r2SCAN gives the Sr-Au compound Sr2Au3 (space group R-3m, #166) a plasma frequency of 3.85 eV, a √⟨v_F²⟩ of 5.79 ×10⁵ m/s, a resistivity–mean free path product (ρλ) of 21.2 ×10⁻¹⁶ Ω m², a minimum unscreened plasma frequency of 3.83 eV, a largest principal plasma frequency of 3.88 eV and a product of resistivity and electron mean free path along the most favourable axis of 20.3 ×10⁻¹⁶ Ω m².
r2SCAN predicts that the barium platinum oxide Ba2PtO3 (space group Immm, #71) has a bulk modulus K of 101 GPa.
r2SCAN gives the Ta-Mn-Co-Ru compound TaMnCoRu (space group F-43m, #216) a bare intraband plasma frequency ħω_p of 2.71 eV, a first (lowest) plasmon energy of 16.10 eV, a fraction of incident sunlight absorbed by an opaque specimen of 46 %, a luminous transmittance T_lum for a 10 nm thin film of 15 % and a ⟨ε2^inter⟩ (800–2500 nm) of 31.
r2SCAN+U gives the lanthanum manganese iron oxide La2MnFeO6 (space group C2/m, #12) a bulk modulus K of 164 GPa.
r2SCAN+rVV10 gives (NH4)2Mg3(HPO4)4·8H2O (space group P-1) a linear pressure coefficient of Eg of 121 meV/GPa, a computed ∂Eg/∂(ln V) of -6.11 eV, a computed volume deformation potential of the minimum direct band gap of -6.22 eV and a bulk modulus of 50.6 GPa.
r2SCAN gives the manganese tantalum sulfide Mn3Ta2S8 (space group Pbam, #55) a mean net atomic charge of Mn from Bader analysis of 1.07 e, a mean net atomic charge of Ta from Bader analysis of 1.86 e and a mean net atomic charge of S from Bader analysis of -0.86 e.
r2SCAN gives Ba2Mg5In3 (space group P-4m2) a Vzz(Ba) of -3.49 ×10²¹ V/m², an EFG asymmetry (Ba) of 0.87, a magnitude of the Ba quadrupole coupling constant of 19.9 MHz and a Ba NQR frequency ν_NQR (highest line) of 11.2 MHz.
r2SCAN+rVV10 predicts that BaCd2SbAs (space group P3m1, #156) has a number of 5p electrons per antimony atom in filled states of 4.7, a Sb 5p-band center vs. EF (occupied states) of -2.22 eV, a number of 4s electrons per arsenic atom in filled states of 1.8, an As 4s-band center vs. EF (occupied states) of -10.67 eV, a number of 4p electrons per arsenic atom in filled states of 4.7 and an As 4p-band center vs. EF (occupied states) of -2.47 eV.
r2SCAN+rVV10 gives C8H16O5Sn (space group C2/c, #15) an energy offset between the first and second valence bands of 0.00 eV.
r2SCAN predicts that Zn4MnSe4S (space group Imm2, #44) has a Néel point of 27 K, a mean-field ordering temperature of 181 K, a Curie–Weiss temperature of -182 K, an energy width of the spin-wave spectrum of 19 meV and a maximum magnon propagation speed of 12 km s⁻¹.
r2SCAN+rVV10 predicts that TlSnAsF6 (space group P3) has an energy offset between the first and second valence bands of 1.42 eV.
r2SCAN predicts that the Y-Ru-In compound Y6Ru5In (space group Cmmm, #65) has a hyperbolic bandwidth of 0.00 eV and a ⟨ε2^inter⟩ (800–2500 nm) of 46.
r2SCAN+U+rVV10 gives the rubidium lead manganese bromide RbPbMnBr5 (space group C2/c, #15) a mean atomic volume of 36.7 Å3/atom.
r2SCAN predicts that the Cu-Au-Al compound CuAu3Al2 (space group Imma, #74) has a bare intraband plasma frequency ħω_p of 7.66 eV, a lowest principal unscreened plasma frequency of 7.35 eV, a first (lowest) plasmon energy of 15.98 eV, a localised surface plasmon Q factor (−ε1/ε2) for 633 nm light of 0.65, a fraction of incident sunlight absorbed by an opaque specimen of 25 % and a luminous transmittance T_lum for a 10 nm thin film of 21 %.
r2SCAN+rVV10 predicts that CuC5NH5Cl3 (space group P-1, #2) has a computed minimum direct band gap of 1.37 eV.
r2SCAN predicts that Ca2AgAu3 (space group Cm) has a Ca 3d contribution to N(EF) in states per eV per Ca atom of 0.26, an Ag 4d contribution to N(EF) in states per eV per Ag atom of 0.026 and an Au 5d contribution to N(EF) in states per eV per Au atom of 0.043.